Computed values

ordered Hf0.5Zr0.5In0.5Al0.5 (P4mm), constrained to the HfTiInAl lattice / LDA / electronic density of states near the Fermi level (within about 0.2 eV): 0.693 states/eV per atom / average Fermi velocity: 4.141 10⁵ m/s
Si4C3Ge (Pmm2), -1% biaxial strain in the (001) plane / r²SCAN+SOC / electronic density of states near the Fermi level (within about 0.2 eV): 0.100 states/eV per atom / mean biaxial stress (tension positive): -3.283 GPa